GGA-PBE gives a (001)-oriented film of titanium disilicide (~8 Å thick, outermost Ti replaced by Ta) an average DOS within approximately ±0.2 eV of the Fermi level of 0.706 states/eV per atom.
GGA-PBEsol predicts that InBP2 in R3m has a volume of 18 Å³/atom.